Compound; Symmetry; System; Method; Result; expt.
orthorhombic Sb2O3; Pccn; (0 0 1) face, 8.1 Å thick layer; PBEsol; theoretical direct gap E_g,dir 2.139 eV; bulk Sb2O3 (orthorhombic, Pccn): optical gap 3.3 eV
tetragonal GaLiO2; P41212; (0 0 1) face, 4.8 Å thick layer; HSE06@PBE; theoretical E_g 4.24 eV; bulk GaLiO2 (orthorhombic, Pna21): band gap 5.6 eV